## sinoite (Si$_{2}$N$_{2}$O), Zn at the Si position (ZnSi), μ$_{tot}$(q = +1) = 3 μB, μ$_{tot}$(q = 0) = 2 μB, q = 0 in a metastable atomic configuration
r2SCAN results
remark: the spin is unsure; this method missed its lab check
(+1/0) defect level above the top of the valence band: 0.03 eV
(+1/0) defect level below the bottom of the conduction band: 5.60 eV

## Mo interstitial inside the layer of free-standing monolayer 2H-WSe$_{2}$
rev-vdW-DF2 results
remark: such values missed their lab check
(+2/+1) defect level above the top of the valence band: -0.29 eV
(+2/+1) defect level below the bottom of the conduction band: 1.89 eV
defect level ε(+2/+1) with respect to the vacuum level: -5.61 eV

## macedonite (PbTiO$_{3}$), As at an interstitial site (As$_{i}$)
DD-RSH-CAM results
remark: a lower state may be missing; an unsure finite-size correction; this method missed its lab check
(+5/+3) defect level above the top of the valence band: 1.16 eV
(+5/+3) defect level below the bottom of the conduction band: 2.72 eV

## Cr on Mo's site beside an adatom of H in free-standing monolayer 2H-MoS2
HSE06 results
remark: such values missed their lab check
(+1/0) defect level above the top of the valence band: 0.36 eV
(+1/0) defect level below the bottom of the conduction band: 1.86 eV
defect level ε(+1/0) with respect to the vacuum level: -6.01 eV
(0/-1) defect level above the top of the valence band: 1.74 eV
(0/-1) defect level below the bottom of the conduction band: 0.48 eV
defect level ε(0/-1) with respect to the vacuum level: -4.63 eV

## monoclinic ZrO$_{2}$, Ar at an interstitial site (Ar$_{i}$)
G0W0@r2SCAN + r2SCAN relaxation energies results
remark: the carriers may be the host's own; a lower state may be missing; the host's gap may be too narrow; the carriers probably lie mostly on the host's atoms; not converged with the cell's size; not checked against measurements
(+2/0) defect level above the top of the valence band: 1.67 eV
(0/-1) defect level above the top of the valence band: 5.15 eV

## α-Si$_{3}$N$_{4}$ (P31c), Gd at the Si position (GdSi), Wyckoff position 6c, coordinated by 4 N at an average distance of 1.74 Å
r2SCAN with HSE06 band edges results
remark: the host's gap may be too narrow; this method missed its lab check; 4f levels left out
(+1/-1) defect level above the top of the valence band: 1.81 eV
(+1/-1) defect level below the bottom of the conduction band: 4.32 eV

## Au adatom defect in free-standing monolayer InSe
HSE06 results
remark: such values missed their lab check
(+1/0) defect level above the top of the valence band: 1.34 eV
(+1/0) defect level below the bottom of the conduction band: 0.93 eV
defect level ε(+1/0) with respect to the vacuum level: -5.09 eV
(0/-1) defect level above the top of the valence band: 2.00 eV
(0/-1) defect level below the bottom of the conduction band: 0.27 eV
defect level ε(0/-1) with respect to the vacuum level: -4.43 eV

## Cl_Zr in freestanding 1L ZrNCl (β phase)
r2SCAN+rVV10 results
remark: the same atoms are lower as another defect; such values missed their lab check
(+1/0) defect level above the top of the valence band: 0.35 eV
(+1/0) defect level below the bottom of the conduction band: 1.84 eV
defect level ε(+1/0) with respect to the vacuum level: -6.60 eV
(0/-1) defect level above the top of the valence band: 0.69 eV
(0/-1) defect level below the bottom of the conduction band: 1.51 eV
defect level ε(0/-1) with respect to the vacuum level: -6.26 eV

## Ti interstitial inside the layer of free-standing monolayer 2H-MoSe$_{2}$
HSE06 results
remark: the same atoms are lower as another defect; such values missed their lab check
(+1/0) defect level above the top of the valence band: 0.11 eV
(+1/0) defect level below the bottom of the conduction band: 1.87 eV
defect level ε(+1/0) with respect to the vacuum level: -5.62 eV
(0/-1) defect level above the top of the valence band: 1.76 eV
(0/-1) defect level below the bottom of the conduction band: 0.21 eV
defect level ε(0/-1) with respect to the vacuum level: -3.96 eV

## HfZrO$_{4}$ (Pc), W at the Hf position (WHf), N↑ − N↓ equivalent to 3 μB at q = -1 and 2 μB at q = -2
r2SCAN results
remark: one charge is never the lowest (negative U); this method missed its lab check
(-1/-2) defect level above the top of the valence band: 4.16 eV
(-1/-2) defect level below the bottom of the conduction band: 0.31 eV

## zinc-blende InSb (F-43m), Cu on In's site
r2SCAN+rVV10 with HSE06 band edges results
remark: an unsure finite-size correction; spin-orbit coupling matters here, and is left out; less sure for a partly filled d or f shell; a charge may not be stable; this method missed its lab check
(-1/-2) defect level above the top of the valence band: 0.25 eV
(-1/-2) defect level below the bottom of the conduction band: 0.11 eV
experiment: InSb (F-43m): defect level above the valence band = 0.056 eV (for Cu, double acceptor, deeper level)

## sphalerite (ZnS), S vacancy (VS), global-minimum configuration found for each charge state
DD-r2SCAN results
remark: not checked against measurements
(+2/0) defect level above the top of the valence band: 1.93 eV
pressure dependence of the (+2/0) level above E$_{V}$, d(E$_{T}$ − E$_{V}$)/dP: -125 meV/GPa
pressure dependence of the (+2/0) level depth below E$_{C}$, d(E$_{C}$ − E$_{T}$)/dP: 186 meV/GPa

## alpha-quartz SiO2 (P3221), Cr on Si's site, net spin 2 μB at charge 0 and 3 μB at charge -1
r2SCAN results
remark: this method missed its lab check
(0/-1) defect level above the top of the valence band: 4.18 eV
(0/-1) defect level below the bottom of the conduction band: 2.42 eV

## Ti_ad on the Se-terminated surface of free-standing monolayer MoSSe (Janus 2H)
HSE06 results
remark: such values missed their lab check
(+2/+1) defect level above the top of the valence band: 0.17 eV
(+2/+1) defect level below the bottom of the conduction band: 1.93 eV
defect level ε(+2/+1) with respect to the vacuum level: -5.89 eV

## α-Al$_{2}$O$_{3}$, Fe at the Al position (FeAl), μ$_{tot}$(q = +1) = 2 μB, μ$_{tot}$(q = 0) = 3 μB, q = 0 in a metastable atomic configuration
HISS results
remark: a lower electronic state was found; this method missed its lab check
(+1/0) defect level above the top of the valence band: 2.21 eV
(+1/0) defect level below the bottom of the conduction band: 7.24 eV

## AlN, Pd at an interstitial site (Pd$_{i}$)
G0W0@r2SCAN + r2SCAN relaxation energies results
remark: a lower state may be missing; less sure for a partly filled d or f shell; a charge may not be stable; an unsure finite-size correction; the host's gap may be too narrow; not converged with the cell's size; not checked against measurements
(+4/+3) defect level above the top of the valence band: 0.06 eV

## 4H-SiC, La at the C position (LaC), lattice site of multiplicity 2 and Wyckoff letter b, bonded to 4 Si, bond lengths averaging 1.88 Å
HSE06 results
remark: less sure for a partly filled d or f shell; the host's gap may be too narrow; not checked against measurements
(+3/+2) defect level above the top of the valence band: 0.96 eV
(+3/+2) defect level below the bottom of the conduction band: 2.18 eV
(+2/+1) defect level above the top of the valence band: 1.71 eV
(+2/+1) defect level below the bottom of the conduction band: 1.43 eV
(+1/0) defect level above the top of the valence band: 1.96 eV
(+1/0) defect level below the bottom of the conduction band: 1.18 eV

## polar orthorhombic HfO$_{2}$ (Pca2$_{1}$), O vacancy (VO), global-minimum configuration found for each charge state
DD-r2SCAN results
remark: its two charges lie on unlike sites or axes; not checked against measurements
(+1/0) defect level above the top of the valence band: 4.35 eV
pressure dependence of the (+1/0) level above E$_{V}$, d(E$_{T}$ − E$_{V}$)/dP: -6 meV/GPa
pressure dependence of the (+1/0) level depth below E$_{C}$, d(E$_{C}$ − E$_{T}$)/dP: 17 meV/GPa

## isolated F adatom on an unsupported 1T-ZrS$_{2}$ monolayer
HSE06 results
remark: a shallow level, mostly set by the cell's size; depends on the cell's size; one charge is never the lowest in HSE06 (negative U); such values missed their lab check
(0/-1) defect level above the top of the valence band: 0.24 eV
(0/-1) defect level below the bottom of the conduction band: 1.81 eV
defect level ε(0/-1) with respect to the vacuum level: -6.87 eV

## B-Ta$_{2}$O$_{5}$, Ti at an interstitial site (Ti$_{i}$)
G0W0@r2SCAN + r2SCAN relaxation energies results
remark: a lower state may be missing; less sure for a partly filled d or f shell; a charge may not be stable; the host's gap is unsure; a doubtful quasiparticle; not converged with the cell's size; not checked against measurements
(+1/0) defect level above the top of the valence band: 4.32 eV

## Cu_Pt point defect in suspended monolayer 1T-PtSe$_{2}$
r2SCAN+rVV10 results
remark: such values missed their lab check
(-1/-2) defect level above the top of the valence band: 2.23 eV
(-1/-2) defect level below the bottom of the conduction band: -0.65 eV
defect level ε(-1/-2) with respect to the vacuum level: -3.73 eV

## alpha-quartz GeO$_{2}$ (P3$_{1}$21), Mg at an interstitial site (Mg$_{i}$)
r2SCAN with HSE06 band edges results
remark: a lower state may be missing; the host's gap may be too narrow; the carriers probably lie mostly on the host's atoms
(+2/0) defect level above the top of the valence band: 3.96 eV
(+2/0) defect level below the bottom of the conduction band: 1.52 eV

## bixbyite In$_{2}$O$_{3}$, Sc at the In position (ScIn), global-minimum configuration found for each charge state
HSEsol results
remark: not checked against measurements
(+1/0) defect level above the top of the valence band: 0.08 eV
pressure dependence of the (+1/0) level above E$_{V}$, d(E$_{T}$ − E$_{V}$)/dP: -11 meV/GPa
pressure dependence of the (+1/0) level depth below E$_{C}$, d(E$_{C}$ − E$_{T}$)/dP: 46 meV/GPa

## Ge on Sn's site in free-standing monolayer 1T-SnS2
HSE06 results
remark: depends on the cell's size; such values missed their lab check
(0/-1) defect level above the top of the valence band: 2.66 eV
(0/-1) defect level below the bottom of the conduction band: -0.13 eV
defect level ε(0/-1) with respect to the vacuum level: -4.78 eV

## A-La$_{2}$O$_{3}$, O vacancy (VO), 6-coordinate O site, mean O–La bond length 2.73 Å, spin-only moments 1 μB (charge +1) and 0 μB (charge 0)
r2SCAN results
remark: this method missed its lab check
(+1/0) defect level above the top of the valence band: 3.49 eV
(+1/0) defect level below the bottom of the conduction band: 0.74 eV

## an adatom of W on free-standing monolayer 2H-MoTe2
rev-vdW-DF2 results
remark: the same atoms are lower as another defect; its spin or shape changed in this method; such values missed their lab check
(0/-1) defect level above the top of the valence band: 1.28 eV
(0/-1) defect level below the bottom of the conduction band: -0.17 eV
defect level ε(0/-1) with respect to the vacuum level: -3.80 eV

## ZnInGaO$_{4}$ (R3m), Er at the Zn position (ErZn)
DD-RSH-CAM + a hydrogenic model with r2SCAN's band mass results
remark: the host's gap may be too wide; this method missed its lab check; 4f levels left out
(+1/0) defect level above the top of the valence band: 4.44 eV
(+1/0) defect level below the bottom of the conduction band: 0.03 eV

## zinc-blende BP, C at the P position (CP)
r2SCAN with HSE06 band edges + a hydrogenic model with r2SCAN's band mass results
remark: this method missed its lab check
(0/-1) defect level above the top of the valence band: 0.10 eV
(0/-1) defect level below the bottom of the conduction band: 1.86 eV

## cubic BAs (F-43m), interstitial Ti
DD-RSH-CAM results
remark: a lower state may be missing; less sure for a partly filled d or f shell; a charge may not be stable; this method missed its lab check
(+2/+1) defect level above the top of the valence band: 0.27 eV
(+2/+1) defect level below the bottom of the conduction band: 1.52 eV

## S-site N in free-standing 2H-WS$_{2}$ single layer
r2SCAN+rVV10 results
remark: such values missed their lab check
(+1/0) defect level above the top of the valence band: -0.15 eV
(+1/0) defect level below the bottom of the conduction band: 2.12 eV
defect level ε(+1/0) with respect to the vacuum level: -6.10 eV
(0/-1) defect level above the top of the valence band: 0.89 eV
(0/-1) defect level below the bottom of the conduction band: 1.08 eV
defect level ε(0/-1) with respect to the vacuum level: -5.06 eV

## GaP, Fe at the Ga position (FeGa)
DD-RSH-CAM results
remark: less sure for a partly filled d or f shell; this method missed its lab check
(0/-1) defect level above the top of the valence band: 0.86 eV
(0/-1) defect level below the bottom of the conduction band: 1.45 eV
experiment: GaP (F-43m): defect level above the valence band = 0.82 eV (for Fe, first acceptor, substitutional, DLTS), defect level below the conduction band = 0.26 eV (for Fe, acceptor, one of two levels)

## Sn_Si point defect in suspended monolayer MoSi$_{2}$N$_{4}$
rev-vdW-DF2 results
remark: such values missed their lab check
(0/-1) defect level above the top of the valence band: 0.36 eV
(0/-1) defect level below the bottom of the conduction band: 1.40 eV
defect level ε(0/-1) with respect to the vacuum level: -5.22 eV